Computed values

compound & system & theory & shortest tantalum-ruthenium distance [Å] & shortest tantalum-aluminum distance [Å] & Bader charge qB of the Ta impurity [e] & change in grain boundary normal expansion with respect to the clean boundary [Å] \\
\hline
Σ3 (111)[1-10] symmetric tilt grain boundary of CsCl-structured RuAl with substitutional Ta on Ru sites & solute coverage of 6.49 nm⁻² & r²SCAN & 2.39 & 2.75 & 0.92 & 0.42 \\